DFT results

Formula  Symmetry  Functional  Formation enthalpy [eV atom⁻¹]  experiment
Li2SO4·H2O  P21  BEEF-vdW  -1.6  formation enthalpy -411.57 kcal/mol for Li2SO4(H2O) (298 K)